Simulation summary

intermetallic CaAuIn$_{2}$(110) (Cmcm, No. 63) (8.4 Å slab) was studied in HISS+SOC (remark: doubtful: it includes the strain energy of another functional's geometry), where its γ$_{surf}$ equals 0.9 J m-2.